DFT results

hybrid DFT (HSE06) predicts that H interstitial near the interface of SiO2 on the (0001) and (000-1) faces of 4H-SiC, model 3 (4.7 Å into the 4H-SiC from interface 2, the C face, (000-1), of 4H-SiC against SiO2, bonded to 1 C at charge +1, bonded to 3 Si at charge -1) (remark: one site in one model) has a net spin polarization N↑ − N↓ in charge state 0 of 1 Bohr magnetons, an IAO charge of the H atom, charge state 0 of 0.01 e and a max. Hirshfeld spin per atom (H, q = 0) of 0.27 Bohr magnetons.